Compound & Symmetry & Theory & γ$_{surf}$ [J m-2] \\
\hline
CsCl-type AuCs (221) surface & Pm-3m & r²SCAN & 0.22 \\